DD-r2SCAN predicts that interstitial titanium in monoclinic HfO2 (lowest-energy configuration for each charge state) (remark: not checked against measurements) has an ε(+4/+3) − Ev of 2.49 eV, a dε(+4/+3)/dP, referenced to the VBM of -26 meV/GPa and a pressure coefficient of EC − ε(+4/+3) of 33 meV/GPa.